First-principles data

Crystal  Space group  Case  Theory  Remark  Result
Rh3AgCu4  P3m1  Mn_Cu (next to 6 Cu and 6 Rh), 6.25% Mn  DFT-PBEsol  -  density of states within about 0.4 eV of the Fermi energy 0.844 states/eV per atom; DOS spin polarization near EF 4.20 %
PbSiCSn  Cm  -  DFT (LDA)  doubtful  density of states within about 0.4 eV of the Fermi energy 0.305 states/eV per atom
Pd3Ga7  Im-3m  neutral Ga_Pd, 40-atom cell  DFT-r2SCAN  -  density of states within about 0.4 eV of the Fermi energy 0.201 states/eV per atom
TiAs  P6_3/mmc  neutral Va_As (site 2 of 2), 32-atom cell  revTPSS  -  density of states within about 0.4 eV of the Fermi energy 0.604 states/eV per atom
Al3Ag  Pm-3m  -  DFT-PBE  -  density of states within about 0.4 eV of the Fermi energy 0.396 states/eV per atom
TaMoCN  R3m  -  DFT-PBEsol  -  density of states within about 0.4 eV of the Fermi energy 0.371 states/eV per atom
FeCo3  P4/mmm  neutral Co-on-Fe antisite, 32-atom cell  DFT-r2SCAN  -  density of states within about 0.4 eV of the Fermi energy 0.730 states/eV per atom; DOS spin polarization near EF -65.63 %; total spin moment ms of the cell 63.85 Bohr magnetons; largest on-site spin moment 2.841 Bohr magnetons
SnGe3  P63mc  Ga substituting for Ge (next to 3 Ge and 1 Sn), 16.7% Ga  rSCAN  -  density of states within about 0.4 eV of the Fermi energy 0.263 states/eV per atom
TiTaAlC  P-3m1  Si_Al, 1 in 8  r²SCAN+SOC  -  density of states within about 0.4 eV of the Fermi energy 0.303 states/eV per atom
ordered Mo2.5W0.5Re  P-4m2  -  RPBE  -  density of states within about 0.4 eV of the Fermi energy 0.809 states/eV per atom; mixing energy relative to W3Re and Mo3Re in the Pm-3n structure -3.330 meV per atom
Fe2CoPd  P4/mmm  Cu substituting for Co, 25% Cu  DFT-PBEsol  -  density of states within about 0.4 eV of the Fermi energy 0.843 states/eV per atom; DOS spin polarization near EF -60.01 %; total spin moment ms of the cell 28.91 Bohr magnetons; largest on-site spin moment 2.828 Bohr magnetons
HfZr3C3N  R3m  W substituting for Hf, 1 in 4  DFT-PBE  -  density of states within about 0.4 eV of the Fermi energy 0.229 states/eV per atom